DFT results

| Formula | Symmetry | Theory | Result |
|---|---|---|---|
| CrInO6Te | #150 | DFT (r2SCAN) | largest longitudinal piezoelectric stress coefficient 0.14 C/m²; largest longitudinal piezoelectric strain coefficient 0.7 pC/N; largest piezoelectric shear coefficient 1.7 pC/N; hydrostatic piezoelectric coefficient 0.0 pC/N; largest transverse coefficient e31,f of a clamped film 0.26 C/m² |
| Fe7O18Ti5 | #1 | r2SCAN+U+rVV10 | largest longitudinal piezoelectric stress coefficient 0.68 C/m²; largest longitudinal piezoelectric strain coefficient 4.41 pC/N; largest piezoelectric shear coefficient 6.7 pC/N; hydrostatic piezoelectric coefficient 1.4 pC/N; largest transverse coefficient e31,f of a clamped film 0.46 C/m² |
| ordered Cd0.2Zn0.8O | #36 | DFT (r2SCAN) | largest longitudinal piezoelectric stress coefficient 1.48 C/m²; largest longitudinal piezoelectric strain coefficient 17.6 pC/N; largest longitudinal piezoelectric voltage coefficient 134.3 mV m/N; largest piezoelectric shear coefficient 23.0 pC/N; hydrostatic piezoelectric coefficient 1.4 pC/N; largest coupling of a longitudinal thickness vibration 11.1 % |
| FeLaO6SnSr | #4 | r2SCAN+U | largest longitudinal piezoelectric stress coefficient 0.56 C/m²; largest longitudinal piezoelectric strain coefficient 2.2 pC/N; largest piezoelectric shear coefficient 3.0 pC/N; hydrostatic piezoelectric coefficient 2.4 pC/N; least principal strain coefficient in a field along the polar axis -0.8 pC/N; largest transverse coefficient e31,f of a clamped film 0.39 C/m² |